Computed values

When MgGa2Se2S2 [C2] is calculated with DFT (r2SCAN), the formation energy from the elements is -0.99 eV atom⁻¹.
We ran hybrid DFT (HSE06) on IrNi3Ti4 [R-3m, rhombohedral] and found that its formation energy from the elements is -0.50 eV atom⁻¹.
We ran MACE-MPA-0 (machine-learned potential) on B4Ta3W [P-1, triclinic] and found that its formation energy from the elements is -0.73 eV atom⁻¹.
When AuPd2Te6 [P-31m, trigonal] is calculated with DFT (r2SCAN), the formation energy from the elements is -0.24 eV atom⁻¹.
We ran HSE06+D3(BJ) on C3H7NO2Se [P2_12_12_1, orthorhombic] (remark: doubtful: it includes the strain energy of another functional's geometry) and found that its formation energy from the elements is -0.44 eV atom⁻¹.
We ran rev-vdW-DF2 on Bi2Sb2Sc2Te9 [Cm, monoclinic] and found that its formation energy from the elements is -0.51 eV atom⁻¹.
We ran DFT (PBE) on Cd3Fe2Tb12 [I4/mmm, tetragonal] and found that its formation energy from the elements is -0.12 eV atom⁻¹.
We ran r2SCAN+D3(BJ) on W3VS3Se5 [P3m1] (remark: doubtful: it includes the strain energy of another functional's geometry) and found that its formation energy from the elements is -0.79 eV atom⁻¹.
We ran DFT (r2SCAN) on Sc2Sn3 [Immm] and found that its formation energy from the elements is -0.47 eV atom⁻¹.
When AlLa2O6Sc [P-6m2, hexagonal] is calculated with MS2, the formation energy from the elements is -3.08 eV atom⁻¹.
We ran DFT (PBEsol) on MgNi2Sb2Zr [R3m, rhombohedral] and found that its formation energy from the elements is -0.64 eV atom⁻¹.
We ran PET-OMat-S (machine-learned potential) on HfPtMn [I4mm] and found that its formation energy from the elements is -0.54 eV atom⁻¹.
We ran PET-OMat-S (machine-learned potential) on AgAl4NiRu2 [P4mm, tetragonal] and found that its formation energy from the elements is -0.53 eV atom⁻¹.
When Zr2Ru3IrSi2Ge [Amm2] is calculated with SCAN (remark: doubtful: it includes the strain energy of another functional's geometry), the formation energy from the elements is -0.79 eV atom⁻¹.
We ran PET-OMat-S (machine-learned potential) on AsRuTe [P2_1, monoclinic] and found that its formation energy from the elements is -0.32 eV atom⁻¹.
When Ti2ZrTaW4Si4 [Amm2] is calculated with DFT (PBEsol), the formation energy from the elements is -0.50 eV atom⁻¹.